With rev-vdW-DF2, we obtain for zirconium monosulfide (ZrS) in P4/nmm (-1.6% biaxial strain parallel to (110)) (remark: doubtful) a Fermi-surface average of v<sub>F</sub> of 5.062 10⁵ m/s.

Calculations on HfLi in P4/nmm with AM05 (remark: doubtful) yield a Fermi-surface average of v<sub>F</sub> of 3.582 10⁵ m/s.

With PBEsol, we obtain for Ba<sub>2</sub>IrCu in R3m (remark: doubtful) a Fermi-surface average of v<sub>F</sub> of 2.760 10⁵ m/s.

With PBEsol, we obtain for Ca<sub>2</sub>PdPt in Fm-3m (remark: doubtful) a Fermi-surface average of v<sub>F</sub> of 5.363 10⁵ m/s.

With rSCAN, we obtain for TiBiSe<sub>2</sub> in P-6m2 a Fermi-surface average of v<sub>F</sub> of 6.675 10⁵ m/s, a spin polarisation near the Fermi level of 23.51 % and a maximum site-projected spin moment of 0.698 Bohr magnetons.

With LDA, we obtain for ordered PdGe<sub>0.5</sub>Si<sub>0.5</sub> in P4mm (remark: doubtful) a Fermi-surface average of v<sub>F</sub> of 7.155 10⁵ m/s.

With BLYP, we obtain for ZrPtCu<sub>2</sub> in P4/mmm (remark: doubtful) a Fermi-surface average of v<sub>F</sub> of 2.644 10⁵ m/s.

With r2SCAN, we obtain for Nb2CuSn in P4/mmm (remark: doubtful) a Fermi-surface average of v<sub>F</sub> of 5.161 10⁵ m/s.